DFT results

Task: estimate the MACE-MPA-0 (machine-learned potential) result for a Br_O center in rhombohedral TiBaO3 (1 in 21).
Answer: substitutional energy 4.1 eV

Task: estimate the PBEsol result for a Cl_Se center (site 2 of 4) in Zn7S3Se4 in R3m, #160 (1 in 12).
Answer: substitutional energy 1.2 eV